DFT results

According to rev-vdW-DF2, a sheet of MoSe2 (two layers, turned 180°, Se over a hollow) has a cell length a of 3.303 Å, a mean NN distance of 2.539 Å, a distance between the outermost atomic planes of 9.946 Å and a spacing d between monolayer centers in the bilayer of 6.594 Å.
According to LAK, a freestanding sheet of SnSiCS (2L, parallel orientation, Sn eclipsing Sn) (remark: doubtful) has an ionization potential of 3.33 eV.
At the DFT-LDA level, anatase hafnium dioxide (I4₁/amd) shows a Γ-point frequency of the computational cell's topmost phonon branch of 674.0 cm-1.
According to PBE0@PBE, BaSrCd₄As₄ (P-3m1) (1/1 superlattice) has a calculated Eg of 1.40 eV.
At the optB88-vdW level, ordered PdSi₀.₅Ge₀.₅ (Pmc2₁) (1/1 superlattice) shows a calculated Eg of 0.00 eV.
At the PBE+D3(BJ) level, a sheet of GaS shows a calculated min. direct gap of 2.693 eV.
At the r²SCAN level, ordered Hf₀.₅Zr₀.₅H₂ (R-3m) shows a cell length a of 3.291 Å, a c of 17.14 Å, a mass density of 8.480 g/cm³, a mean NN distance of 2.045 Å and a mean Zr–neighbor distance (8 nearest neighbors) of 2.081 Å.
According to r²SCAN, a freestanding sheet of thallous oxide (bilayer, one layer rotated by 180°, Tl directly above Tl) has an ionization potential of 4.83 eV.
According to PET-MAD-S 1.6 (machine-learned potential), AgGaSeS (I2₁2₁2₁) (1/1 superlattice) has an average volume per atom of 23.1 Å3/atom.
According to PET-OMat-S (machine-learned potential), HfTaZr₂Nb₂N₆ (P3m1) (1/1 superlattice) has an elastic stiffness coefficient c44 of 167.1 GPa, a ν_VRH of 0.325, a speed of sound (longitudinal, polycrystalline) of 6.439 km s⁻¹, a transverse acoustic velocity vT in polycrystalline form of 3.276 km s⁻¹ and a Debye temperature derived from elastic moduli of 484.9 K.
According to GGA-PBEsol, ordered Hg₀.₅Zn₀.₅Te (P3m1) has a heat of formation of -0.23 eV per atom.
According to PBE+D3(BJ), a freestanding sheet of tantalum(IV) sulfide (bilayer, 180° twist, S on top of Ta) has a cell length a of 3.307 Å, a mean NN distance of 2.470 Å, a distance between the outermost atomic planes of 9.178 Å and a spacing d between monolayer centers in the bilayer of 6.035 Å.
According to PBE+rVV10L, Al₂AsPS₄Se₄ (P2) (1/1 superlattice) has a mh* (harmonic average over directions) of 0.876 m_e.
According to GGA-PBE, ordered Si₀.₅Ge₀.₅ (Pmma) (2/2 superlattice) has a GH of 54.71 GPa and a Young's modulus E in the Hill approximation of 132.0 GPa.
At the GGA-PBEsol level, NiCu (P-3m1) (remark: doubtful: it includes the strain energy of another functional's geometry) shows a heat of formation of 0.05 eV per atom.
According to HSEsol, a sheet of SnZnTe2 (two layers, turned 180°, Te over Te) has a calculated Eg of 0.80 eV.